{"formula": "Au2LaCaAs2", "sg": "P-3m1", "xc": "DFT (PBEsol)", "K0 [GPa]": 76}
{"formula": "Mg2CaNSb", "sg": "P4/mmm", "xc": "r2SCAN meta-GGA", "effective mass of electrons [m0]": 0.10}
{"formula": "Bi2Zn3CaN6", "sg": "P1", "xc": "PET-OMAD-S (machine-learned potential)", "K0 [GPa]": 115}
{"formula": "Al2YCNO", "sg": "R-3m", "xc": "r2SCAN meta-GGA", "theoretical lowest direct band-gap energy E_dir [eV]": 1.444}
{"formula": "ordered BaPdTe0.75Se0.25", "sg": "Imm2", "case": "+3% equibiaxial strain in (010)", "xc": "DFT (PBEsol)", "volume per atom [Å³ per atom]": 28.2}
{"formula": "GaB4N3P2", "sg": "Imm2", "xc": "optB88-vdW", "theoretical electronic band gap [eV]": 1.27}
{"formula": "Ga3Zn2La", "sg": "P6/mmm", "xc": "HSE06 hybrid DFT", "K0 [GPa]": 69}
{"formula": "CdBeSi2As4", "sg": "I-4", "xc": "PET-MAD-S 1.6+D3(BJ) (machine-learned potential)", "volume per atom [Å³ per atom]": 21.0}
{"formula": "AlBP2", "sg": "P3m1", "case": "at 3 GPa", "xc": "HSE06 hybrid DFT", "theoretical electronic band gap [eV]": 1.16}
{"formula": "ordered TaSi0.5Ge0.5", "sg": "Cmmm", "xc": "HSE06 hybrid DFT", "average DOS within approximately ±0.2 eV of the Fermi level [states/eV per atom]": 0.322, "average band velocity magnitude at EF [10⁵ m/s]": 9.369}
{"formula": "NaAlSe2O8", "sg": "C2/m", "xc": "r2SCAN meta-GGA", "calculated density [g/cm³]": 3.683, "average nearest-neighbor distance [Å]": 1.720, "unit-cell parameter a [Å]": 8.072, "b-axis lattice constant [Å]": 5.309, "length of lattice vector c [Å]": 7.076, "angle β between the conventional lattice vectors a and c [degrees]": 92.47}
{"formula": "Sc2Si4O11", "sg": "P-1", "case": "lattice fixed to that of Al2Si4O11", "xc": "DFT-LDA", "theoretical lowest direct band-gap energy E_dir [eV]": 4.008}